Calculated properties

According to rev-vdW-DF2 with spin-orbit coupling, a 6-layer stack of BN in Ab Bc Ca Ab Ca Bc stacking (registry given bottom first, anions in caps) (remark: not checked against measurements) has a ΔV (electrostatic potential averaged over atomic sites, layer 2 − layer 1, counted from the bottom) of 163.0 mV, a ΔV (electrostatic potential averaged over atomic sites, layer 3 − layer 2, counted from the bottom) of 143.3 mV, a ΔV (electrostatic potential averaged over atomic sites, layer 4 − layer 3, counted from the bottom) of 136.0 mV, a ΔV (electrostatic potential averaged over atomic sites, layer 5 − layer 4, counted from the bottom) of -137.4 mV and a ΔV (electrostatic potential averaged over atomic sites, layer 6 − layer 5, counted from the bottom) of -163.0 mV.
According to rev-vdW-DF2//r²SCAN+rVV10, the reaction Sc* + CH3OH(g) → Sc(OCH3)* + H* (on O) at a top Sc atom (originally bonded to 5 O) on bare (111) facet of bixbyite-structured Sc2O3 (1.67 nm^2 surface supercell) (remark: not checked against measurements) has a reaction energy of the ligand's uptake of -1.75 eV.
According to HSE06+D3(BJ)//r²SCAN+rVV10, Re2 supported on trimethylsilylated α-cristobalite SiO2(101) with OSiMe3 and OH surface densities of 2.4 and 2.4 nm⁻², respectively (best structure from the search, no reaction with the substrate) (remark: the same calculation in r2SCAN+rVV10 missed its lab check; may include a change of the surface itself; an atom lies within the surface; rests on an intact structure that is metastable against reacting with the surface) has a mean adsorption energy per atom relative to free atoms (positive = exothermic) of 1.87 eV.
At the HSE06-D3(BJ)//r²SCAN+rVV10 level, the reaction O-H* + SiMe3(NHSiMe3) → O-SiMe3* + SiMe3(NH2) (first ligand exchange) on amorphous InGaZnO4 with 6.9 OH per nm² (1.16 nm² cell) (remark: one patch of a glass that a learned potential made) shows an E_LUMO − E_vac of the slab after reaction, with any gaseous byproduct removed of -3.59 eV.
At the r²SCAN molecular dynamics level, the recoil ejection of ZrF from the surface of fluorinated monoclinic ZrO2(-111) surface with 18.0 F atoms per nm² (ZrF (bridging ligands included) given a 17.5 eV kick normal to and out of the surface, 3 Zr-O, 3 Zr-F and 1 F-Zr bonds to the surface, Zr lying 2.30 Å below the top atom, 1.33 nm² lateral cell, 0 K, one MD run, desorbing fragment = kicked atoms with retained ligands, minus any that broke loose) (remark: may be off, as the trajectory didn't conserve energy well) shows a rise of the departing fragment at a time of 9.58 fs of 0.52 angstrom, a rise of the departing fragment at a time of 20.17 fs of 1.05 angstrom, a rise of the departing fragment at a time of 31.73 fs of 1.57 angstrom, a rise of the departing fragment at a time of 43.32 fs of 2.05 angstrom, a rise of the departing fragment at a time of 56.1 fs of 2.51 angstrom and a rise of the departing fragment at a time of 73.77 fs of 3.04 angstrom.
According to r²SCAN ΔSCF on r²SCAN+rVV10 geometries, a C atom (bonded to H, 2 C and Ru; one of 5 alike) of intact adsorbed Ru(EtCp)2 on clean Ru(0001) surface (areal coverage of 0.99 per square nanometer) (remark: not checked against measurements; at best metastable, as a reacted form is lower; the hole is probably overscreened in this small cell; a charge-transfer final state, so the main line may lie higher) has a core-level C 1s binding-energy shift (relative to C bonded to H, 2 C and Ru in gaseous Ru(EtCp)2, a mean over 5 such atoms, after adding the adsorbate-free surface's work function) of 0.52 eV and a final-state (screening) part of the C 1s shift (relative to C bonded to H, 2 C and Ru in gaseous Ru(EtCp)2, a mean over 5 such atoms, after adding the adsorbate-free surface's work function) of -1.58 eV.
According to PBEsol on r²SCAN geometries, one impact of a neutral 15 eV Ar atom on GaN(0001), with three Cl for every four top Ga atoms (incident along the normal, aimed at a point 0.1 Å from the highest Ga atom, on a line that passes 1.78 Å from Cl 1.8 Å above the top and 1.85 Å from Cl 1.8 Å above the top, slab at 0 K, at the moment of the greatest force on the projectile) (remark: not checked against measurements; one trajectory, not a mean) has a potential energy referenced to the undisturbed surface and a distant projectile of 5.10 eV.
At the r²SCAN on HSE06 geometries level, an Al_Ti-Ga_Ti pair in rutile titanium dioxide [P4_2/mnm] (charge -1, spin 1/2, about C1 symmetry, nucleus: O with 2 Ti at 1.89 to 1.99 Å and 1 Al at 1.94 Å, 2.69 Å from the atom with the most spin, mean of 2 alike) (remark: this charge is never the stable one; in a test radical the isotropic part was over 25% off the all-electron value) shows an isotropic ¹⁷O hyperfine constant A_iso of -7.54 MHz and a uniaxial hyperfine constant b of the oxygen-17 nucleus (A∥ = a + 2b) of -6.14 MHz.
At the harmonic transition-state theory on rev-vdW-DF2 level, the reaction SiH2I2* → SiHI2* + H* on Si-terminated Mo3Si(110) precovered with 5.9 I per nm² (1.35 nm² cell) (remark: this method missed its lab check on clean surfaces' barriers; the layer rearranges into a higher form than its reference, and a lower one may exist) shows a log10(k1/s⁻¹), forward step, T = 200 °C of 2.4, a log10(k1/s⁻¹), forward step, T = 300 °C of 4.1, a log10(k1/s⁻¹), forward step, T = 400 °C of 5.3 and a 300 °C reverse rate constant per site at unit coverages, log10(k/s⁻¹) of 10.1.
At the HISS level, interstitial O in the near-interface region of the Al2SiO5/GaN(0001) system (0.0 Å into the amorphous Al2SiO5 from interface 2, the N face, (000-1), of GaN against Al2SiO5, bonded to 1 Al + 3 Ga at charge +2, bonded to 1 Ga + 2 Si at charge -2) (remark: one site in one model; includes a wider rearrangement of the stack; the defect moves or rebonds away from this site; its depth differs with its charge; the same calculation in HSE06 missed its lab check) shows an effective U for charge state +1 of -2.42 eV.
At the DFT-HSE06 level, Sc on Hf's site next to a vacancy of O in HfZrO4 [Pc] (polar orthorhombic phase, Hf and Zr in alternate (001) planes, charge 0, spin 1/2, on the O site with 2 Hf and 1 Zr at a mean 2.11 Å, about C1 symmetry, nucleus: O with 1 Hf at 2.03 Å, 1 Zr at 2.13 Å and 1 Sc at 2.14 Å, 3.15 Å from the atom with the most spin) shows a spin-up minus spin-down p occupation in the atom's PAW sphere of 0.012 electrons.
According to DFT-r2SCAN, a F_i-O_i pair in zinc blende SiGe (an ordered alloy, charge +1, Cs symmetry, local vibrational mode: the highest of 5, mainly a stretch of Si-O) has a kinetic energy distribution (KED) fraction for the O atom in the defect of 0.71, a fraction of the mode's kinetic energy on a Si atom 1.61 Å from the defect's O atom of 0.29 and a vibration angle of the defect's O atom from a ⟨100⟩ direction of 27 °.
According to LC-ωPBE-D3(BJ)/SMD//B3LYP-D4, H3O⁺-promoted acid hydrolysis of the Si–N bond at the SiF2-NH unit of the silicon nitride model ring SiF2NH(SiH2NH) in water (3 additional explicit water molecules, 1 M etchant, direct pathway without adduct formation) (remark: this method missed its lab check) has a Gibbs free energy of the reactant complex relative to the separated reactants at 25 °C of 34.8 kJ/mol and a relative free energy of the product complex (PC) at 25 °C, with the sum of the isolated reactants set to zero of -106.4 kJ/mol.
At the DFT-HSE06 level, a Mg_Si-O_C pair in 4H-silicon carbide (lowest-energy configuration for each charge state) (remark: not checked against measurements) shows a ΔE^f (q = +1, EF = Ev, hydrostatic, ΔV/V0 = -1.5%) of 92 meV, a ΔE^f (q = +1, EF = Ev, hydrostatic, ΔV/V0 = +1.5%) of -93 meV, a formation enthalpy change of the defect in charge state +1 with -2% equibiaxial strain in the (001) plane, Fermi energy at the valence-band edge of 275 meV, a formation enthalpy change of the defect in charge state +1 with +2% equibiaxial strain in the (001) plane, Fermi energy at the valence-band edge of -190 meV, a ΔE_form (-1% strain, uniaxial stress ∥ [100], q = +1, EF at VBM, most stable orientation) of 56 meV and a ΔE_form (+1% strain, uniaxial stress ∥ [100], q = +1, EF at VBM, most stable orientation) of -43 meV.
According to optB88-vdW//rev-vdW-DF2, SiH2F2 on the Si-terminated (110) surface of Mo5Si3 (remark: the same calculation in rev-vdW-DF2 missed its lab check on binding energies) has an adsorption Gibbs free energy ΔG_ads(T, p) at T = 200 °C and p = 10 Pa, harmonic approximation of 0.14 eV, an adsorption Gibbs free energy ΔG_ads(T, p) at T = 300 °C and p = 10 Pa, harmonic approximation of 0.39 eV and an adsorption Gibbs free energy ΔG_ads(T, p) at T = 400 °C and p = 10 Pa, harmonic approximation of 0.64 eV.
According to PBEsol + Landauer transport, W at the grain boundary of a Σ7 (321)[-111] symmetric tilt bicrystal of fcc Cu (substitutional solute on the Cu site, 1.05 atoms nm⁻²) (remark: the same calculation in r2SCAN missed its lab check on pure metals' clean boundaries; may not be converged) has an added area-specific resistance vs. the undoped boundary of 0.247 fΩ m², a specific resistance (resistance × area) of 0.403 fΩ m², a mean probability of electron backscattering at the interface of 31.6 % and an area-normalized Landauer conductance of 0.7843 ×10¹⁵ S/m².
According to DFT-r2SCAN, vacancy-mediated migration of scandium in RuAl (ruthenium aluminide) [Pm-3m] (begun from Sc on an Ru site and an Ru vacancy, lowest pair configuration with Sc relocated to an Al site) (remark: this method missed its lab check; an upper bound) has a diffusion activation energy at constant vacancy concentration of 2.04 eV.
At the r²SCAN+rVV10 level, one adsorbed cobalt atom at a step with a triangular microfacet (B type) on the (0001) surface of magnesium (remark: the adatom is metastable, as it's lower once it enters or rearranges the surface) shows an adatom energy at the step bottom relative to the terrace of -0.846 eV.
At the rev-vdW-DF2 level, the band of the umbrella of GeH3 bonded to Ge (2 modes per cell) at the reacting site after the step Ge2H6(g) → GeH3* + GeH3* (at two bonded surface atoms (bare Ge and bare Ge)) on otherwise hydrogen-terminated Si(110) surface (supercell cross-section 1.3 nm²) (remark: the product may have lower forms) shows an ω_harm (intensity-weighted mean) of 743 cm⁻¹.
At the transition-state theory with Eckart tunneling on CCSD(T)//ωB97X-D3(BJ) level, the protonolysis reaction PtCl2(CO)2(g) + H2O2(g) → Pt(OOH)Cl(CO)2(g) + HCl(g) (remark: the same calculation in ωB97M-V missed its lab check on rates; its basis overbinds saddles with such heavy atoms, so the barrier is probably too low) shows a log10 rate constant (cm3 molecule-1 s-1, 100 °C, high-P limit) of -24.5, a log10 rate constant (cm3 molecule-1 s-1, 200 °C, high-P limit) of -22.5, a log10 rate constant (cm3 molecule-1 s-1, 300 °C, high-P limit) of -21.1 and a log10 rate constant (cm3 molecule-1 s-1, 400 °C, high-P limit) of -20.1.
At the r²SCAN with semicore states level, an In atom (bonded to 5 O at 2.06 to 2.46 Å) in a-InGaZnO (In:Ga:Zn = 3:2:1) (pristine, quenched model 8) (remark: such values missed their lab check, which had only other elements; a learned potential made the glass) shows a ¹¹⁵In quadrupolar coupling constant C_Q of -324 MHz.
At the DFT-r2SCAN level, a C_O-Si_Al pair in alpha-alumina [R-3c] (C1 geometry, q = +1) shows an average distance between the defect Si atom and 3 neighboring O atoms of 1.787 angstrom, a C–Si bond length at the defect of 1.825 angstrom and a net μ_spin of 2 Bohr magnetons.
At the RPBE//rev-vdW-DF2 level, MoOCl3* dissociation to MoOCl2* + Cl* on Al/Mo(110) with 14.3 Al atoms/nm² (cell cross-section 1.12 nm^2) (remark: it may split as it lands) shows a forward activation barrier from the adsorbed reactant of 0.14 eV.
According to DFT-r2SCAN, H_i in a-In-Sn-O (In:Sn = 5:1) (average over samples, Fermi energy at the conduction band bottom, with respect to ½H2) (remark: a learned potential made the glass; the activation energy is too high, to judge by measurements on In-Ga-Zn oxides) has a formation energy of the most stable site plus percolation barrier for migration, charge +1 of -0.52 eV.